Calculated properties

With rev-vdW-DF2 with spin-orbit coupling, we obtain for monolayer GaSe-type InTe on a polar monolayer of α-In2Se3-type Ga2Se3 (√3×√3 on 2×2 cells, rotated by 30°, the polar layer strained to fit, as the polar layer's dipole switches from away from GaSe-type InTe to toward it) (remark: not checked against measurements) a change in the mean electrostatic potential at GaSe-type InTe's atoms relative to the polar layer's of 0.964 V.